Simulation summary

With rev-vdW-DF2, we obtain for the band of the antisymmetric C-H stretch of CH3 bonded to C (one mode per cell) at the reacting site before the step Et* → CH2=CH2* + H* (earlier: Et is adsorbed alone) on adsorbate-free Mo(110) (lateral cell size 1.1 nm²) a mean length of the stretching bonds of 1.101 Å.